Simulation summary

Task: estimate the PBE+D3(BJ) result for hexagonal Mo1 Re1 S4 (P-6m2) (remark: without LO-TO splitting).
Answer: highest Γ-point phonon frequency 453 cm-1